{"compound": "a shorted capacitor of tetragonal (P4mm) KNbO3 (001) between VN(001) electrodes", "system": "17 cation planes thick, ending in KO, rock-salt VN strained to fit the film, started as one domain, polarity named as it started", "method": "r²SCAN+rVV10", "remark": "not checked against measurements; the film split into two opposed domains, so its polarization and field are only means", "out-of-plane strain at the film centre with respect to bulk constrained to the same in-plane lattice [%]": -0.8}